Simulation summary

crystal; system; method; remark; result
non-crystalline Ga-Zn oxide of metal composition Ga:Zn = 5:1; "O atom (bonded to 2 Ga and 1 Zn; 2.46 Å from the defect) at interstitial H (charge -1; as H on metal; nearest metals Ga at 1.5 Å, Zn at 2.1 Å, Ga at 2.5 Å, Ga at 2.8 Å and Ga at 2.9 Å)"; DFT (r2SCAN); "such values missed their lab check; a learned potential made the glass; usually not the lowest form at this charge"; "NQCC C_Q for ¹⁷O 5.39 MHz; η (EFG) 0.28"
amorphous In-Ga oxide (In:Ga = 1:5); O atom (bonded to 2 Ga at 1.77 to 1.79 Å), defect-free, quenched sample 6; r2SCAN with semicore states; "such values missed their lab check; a learned potential made the glass"; NQCC C_Q for ¹⁷O -4.52 MHz
amorphous oxide with a metal composition of In:Ga:Zn = 1:3:6; "O atom (bonded to 1 In, 1 Ga and 2 Zn; 2.81 Å from the defect) at interstitial H (charge -1; as H on metal; nearest metals In at 1.8 Å, Zn at 1.9 Å, Zn at 2.5 Å, Zn at 3.0 Å and Zn at 3.0 Å)"; LAK on r2SCAN geometries; "such values missed their lab check; a learned potential made the glass; usually not the lowest form at this charge"; NQCC C_Q for ¹⁷O 2.34 MHz
non-crystalline In-Zn oxide of metal composition In:Zn = 1:5; "O atom (bonded to 5 Zn; to 4 Zn without the defect; 2.98 Å from the defect) at an O vacancy (charge +2; the missing O was bonded to 4 Zn; nearest metals Zn at 2.1 Å, Zn at 2.4 Å, Zn at 2.5 Å, Zn at 3.1 Å and Zn at 3.2 Å)"; HSE06 on r2SCAN geometries; "such values missed their lab check; a learned potential made the glass; includes a lasting rearrangement of the glass"; NQCC C_Q for ¹⁷O -1.30 MHz
amorphous oxide with a metal composition of In:Ga:Zn = 1:1:2; "O atom (bonded to 2 In and 1 Ga; 3.56 Å from the defect) at an O vacancy holding one H (charge -1; as H on metal; the missing O was bonded to 1 In, 1 Ga and 2 Zn; nearest metals In at 1.6 Å, Ga at 1.6 Å, Zn at 2.5 Å, Ga at 2.9 Å and Zn at 2.9 Å)"; DFT (r2SCAN); "such values missed their lab check; a learned potential made the glass; metals trap two of the electrons, and in HSE06 such forms are almost never as stable as charge +1; the sign means little, as η is near 1"; "NQCC C_Q for ¹⁷O 4.09 MHz; η (EFG) 0.97"
amorphous oxide with a metal composition of In:Ga:Zn = 2:1:2; "O atom (bonded to 2 In, 1 Ga and 1 Zn; 3.42 Å from the defect) at interstitial H (charge -1; as H on metal; nearest metals Zn at 1.6 Å, In at 1.9 Å, Ga at 3.4 Å, Zn at 3.5 Å and Zn at 3.5 Å)"; HSE06 on r2SCAN geometries; "such values missed their lab check; a learned potential made the glass; usually not the lowest form at this charge; the sign means little, as η is near 1"; NQCC C_Q for ¹⁷O 1.88 MHz
amorphous In-Ga-Zn oxide (In:Ga:Zn = 1:2:1); "O atom (bonded to 1 In and 2 Ga; 3.30 Å from the defect) at an O vacancy (charge 0; the missing O was bonded to 1 In and 2 Ga; nearest metals Ga at 1.6 Å, Ga at 1.6 Å, In at 2.9 Å, Ga at 3.1 Å and Zn at 3.1 Å)"; HSE06 on r2SCAN geometries; "such values missed their lab check; a learned potential made the glass"; NQCC C_Q for ¹⁷O 6.25 MHz
amorphous In-Ga oxide (In:Ga = 2:1); "O atom (bonded to 2 In and 2 Ga; to 2 In and 1 Ga without the defect; 3.94 Å from the defect) at an O vacancy holding one H (charge -1; as H on metal; the missing O was bonded to 2 In and 1 Ga; nearest metals Ga at 1.8 Å, In at 2.0 Å, In at 2.4 Å, In at 3.4 Å and In at 3.5 Å)"; HSE06 on r2SCAN geometries; "such values missed their lab check; a learned potential made the glass; it may ionize in a larger cell; metals trap two of the electrons, and in HSE06 such forms are almost never as stable as charge +1; includes a lasting rearrangement of the glass"; NQCC C_Q for ¹⁷O -1.88 MHz
amorphous In-Zn oxide (In:Zn = 1:2); "O atom (bonded to 2 In and 3 Zn; 2.84 Å from the defect) at an O vacancy (charge +2; the missing O was bonded to 2 In and 2 Zn; nearest metals In at 2.4 Å, Zn at 2.5 Å, Zn at 2.7 Å, In at 2.8 Å and Zn at 2.9 Å)"; LAK on r2SCAN geometries; "such values missed their lab check; a learned potential made the glass; includes a lasting rearrangement of the glass"; NQCC C_Q for ¹⁷O 3.03 MHz
amorphous oxide with a metal composition of In:Ga:Zn = 2:1:3; "O atom (neighbours Ga at 1.87 Å (which has 4 O), Zn at 1.96 Å (4 O), In at 2.12 Å (5 O), Zn at 2.20 Å (5 O); 2.83 Å from the defect) at an O vacancy holding one H (charge +1; as H on metal; the missing O was bonded to 2 In and 1 Ga; nearest metals In at 2.1 Å, In at 2.3 Å, Ga at 2.7 Å, Zn at 3.0 Å and Ga at 3.2 Å)"; DFT (r2SCAN); "such values missed their lab check; a learned potential made the glass; includes a lasting rearrangement of the glass"; "NQCC C_Q for ¹⁷O -4.03 MHz; η (EFG) 0.82"
amorphous oxide with a metal composition of In:Ga:Zn = 2:3:1; "O atom (bonded to 3 In and 1 Zn; 2.81 Å from the defect) at an O vacancy (charge +2; the missing O was bonded to 2 In, 1 Ga and 1 Zn; nearest metals In at 2.1 Å, Ga at 2.2 Å, In at 2.3 Å, Zn at 2.6 Å and In at 3.2 Å)"; DFT (r2SCAN); "such values missed their lab check; a learned potential made the glass"; "NQCC C_Q for ¹⁷O 3.87 MHz; η (EFG) 0.70"
amorphous oxide with a metal composition of In:Ga:Zn = 5:1:3; "O atom (bonded to 3 In and 1 Zn; 2.40 Å from the defect) at interstitial H (charge -1; as H on metal; nearest metals In at 1.8 Å, In at 2.0 Å, Zn at 2.5 Å, Zn at 2.7 Å and In at 2.9 Å)"; LAK on r2SCAN geometries; "such values missed their lab check; a learned potential made the glass; usually not the lowest form at this charge"; NQCC C_Q for ¹⁷O -2.64 MHz
non-crystalline In-Ga oxide of metal composition In:Ga = 3:1; "O atom (bonded to 2 In and 2 Ga; 2.84 Å from the defect) at interstitial H (charge -1; as H on metal; nearest metals Ga at 1.6 Å, Ga at 2.9 Å, In at 2.9 Å, In at 3.0 Å and Ga at 3.2 Å)"; LAK on r2SCAN geometries; "such values missed their lab check; a learned potential made the glass; usually not the lowest form at this charge"; NQCC C_Q for ¹⁷O -2.89 MHz
amorphous oxide with a metal composition of In:Ga:Zn = 3:2:1; O atom (bonded to 1 In, 1 Ga and 2 Zn at 1.91 to 2.14 Å), no defects, quench #3; r2SCAN with semicore states; "such values missed their lab check; a learned potential made the glass"; NQCC C_Q for ¹⁷O -1.68 MHz
amorphous oxide with a metal composition of In:Ga:Zn = 10:1:1; "O atom (bonded to 3 In; to 4 In without the defect; 3.47 Å from the defect) at an O vacancy holding two H (charge +2; as one H on metal and a hydroxyl; the missing O was bonded to 2 In and 1 Ga; nearest metals Ga at 1.8 Å, In at 2.0 Å, In at 2.3 Å, In at 3.2 Å and In at 3.5 Å)"; LAK on r2SCAN geometries; "such values missed their lab check; a learned potential made the glass"; NQCC C_Q for ¹⁷O 2.08 MHz
non-crystalline In-Ga oxide of metal composition In:Ga = 1:2; "O atom (bonded to 2 In and 2 Ga; 3.52 Å from the defect) at an O vacancy holding two H (charge +2; as one H on metal and a hydroxyl; the missing O was bonded to 3 Ga; nearest metals Ga at 2.0 Å, Ga at 2.1 Å, Ga at 2.3 Å, Ga at 2.8 Å and Ga at 3.1 Å)"; HSE06 on r2SCAN geometries; "such values missed their lab check; a learned potential made the glass"; NQCC C_Q for ¹⁷O 4.54 MHz
non-crystalline In-Zn oxide of metal composition In:Zn = 1:3; "O atom (bonded to 2 In and 2 Zn; 2.83 Å from the defect) at an O vacancy (charge 0; the missing O was bonded to 2 In and 1 Zn; nearest metals Zn at 1.2 Å, In at 1.9 Å, In at 2.1 Å, Zn at 3.2 Å and Zn at 3.4 Å)"; DFT (r2SCAN); "such values missed their lab check; a learned potential made the glass"; "NQCC C_Q for ¹⁷O 4.11 MHz; η (EFG) 0.12"
amorphous In-Ga-Zn oxide (In:Ga:Zn = 5:1:6); O atom (bonded to 2 In and 2 Zn at 1.99 to 2.21 Å), defect-free, quenched sample 5; LAK on r2SCAN geometries; "such values missed their lab check; a learned potential made the glass"; NQCC C_Q for ¹⁷O -1.68 MHz
amorphous Ga-Zn oxide (Ga:Zn = 2:1); "O atom (bonded to 2 Ga and 1 Zn; 3.26 Å from the defect) at an O vacancy holding one H (charge -1; as H on metal; the missing O was bonded to 2 Ga and 1 Zn; nearest metals Ga at 1.8 Å, Ga at 1.9 Å, Ga at 3.1 Å, Ga at 3.1 Å and Zn at 3.3 Å)"; DFT (r2SCAN); "such values missed their lab check; a learned potential made the glass; metals trap two of the electrons"; "NQCC C_Q for ¹⁷O 5.40 MHz; η (EFG) 0.85"
amorphous In-Zn oxide (In:Zn = 1:1); "O atom (bonded to 2 In and 1 Zn; 3.28 Å from the defect) at an O vacancy (charge 0; the missing O was bonded to 2 In and 2 Zn; nearest metals Zn at 1.7 Å, In at 1.8 Å, In at 2.1 Å, Zn at 2.3 Å and Zn at 3.0 Å)"; LAK on r2SCAN geometries; "such values missed their lab check; a learned potential made the glass"; NQCC C_Q for ¹⁷O 3.76 MHz
amorphous oxide with a metal composition of In:Ga:Zn = 3:1:2; "O atom (neighbours Zn at 1.98 Å (which has 4 O), Zn at 2.04 Å (4 O), In at 2.18 Å (5 O), In at 2.26 Å (5 O); 2.41 Å from the defect) at an O vacancy (charge +2; the missing O was bonded to 2 In and 1 Zn; nearest metals Zn at 2.2 Å, In at 2.6 Å, In at 2.6 Å, Zn at 2.9 Å and In at 3.1 Å)"; LAK on r2SCAN geometries; "such values missed their lab check; a learned potential made the glass; the sign means little, as η is near 1"; "NQCC C_Q for ¹⁷O -1.03 MHz; η (EFG) 0.90"
Ga2O3 with an amorphous structure; "O atom (bonded to 3 Ga; 3.75 Å from the defect) at interstitial H (charge -1; as H on metal; nearest metals Ga at 1.5 Å, Ga at 2.4 Å, Ga at 3.1 Å, Ga at 3.2 Å and Ga at 3.3 Å)"; DFT (r2SCAN); "such values missed their lab check; a learned potential made the glass; usually not the lowest form at this charge"; "NQCC C_Q for ¹⁷O 5.26 MHz; η (EFG) 0.54"
amorphous oxide with a metal composition of In:Ga:Zn = 3:1:1; "O atom (bonded to 2 In and 1 Ga; 3.55 Å from the defect) at an O vacancy with one H 4.0 Å away (charge -1; as H on metal; the missing O was bonded to 2 In and 2 Zn; the metals nearest to the vacant site are Ga at 1.6 Å, In at 1.6 Å, Zn at 2.1 Å, Ga at 3.2 Å and Zn at 3.4 Å)"; DFT (r2SCAN); "such values missed their lab check; a learned potential made the glass; it may ionize in a larger cell; metals trap two of the electrons, and in HSE06 such forms are almost never as stable as charge +1"; "NQCC C_Q for ¹⁷O 5.34 MHz; η (EFG) 0.71"
amorphous Ga-Zn oxide (Ga:Zn = 1:2); "O atom (bonded to 1 Ga and 3 Zn; 3.60 Å from the defect) at interstitial H (charge -1; as H on metal; nearest metals Zn at 1.6 Å, Zn at 1.6 Å, Ga at 3.0 Å, Zn at 3.5 Å and Zn at 3.6 Å)"; HSE06 on r2SCAN geometries; "such values missed their lab check; a learned potential made the glass; usually not the lowest form at this charge; includes a lasting rearrangement of the glass"; NQCC C_Q for ¹⁷O -2.80 MHz